Calculated properties

Calculations on the reaction Ta(NtBu)(NMe2)3 → Ta(NtBu)(NMe2)2* + NMe2* (Ta(NtBu)(NMe2)3 = (tert-butylimido)tris(dimethylamido)tantalum) on Cu (111), bare (cell footprint 1.48 nm², gas pressure set to 10 Pa) with transition-state theory on rev-vdW-DF2//r2SCAN+rVV10 (remark: this method missed its lab check on sticking probabilities; the product can fall back, so it assumes a further step that takes 1 s) yield a lg(r_net / s⁻¹) per site, competing pathways excluded, T = 150 °C of -0.7, a lg(r_net / s⁻¹) per site, competing pathways excluded, T = 250 °C of -3.6, a lg(r_net / s⁻¹) per site, competing pathways excluded, T = 350 °C of -5.6 and a lg(r_net / s⁻¹) per site, competing pathways excluded, T = 450 °C of -7.0.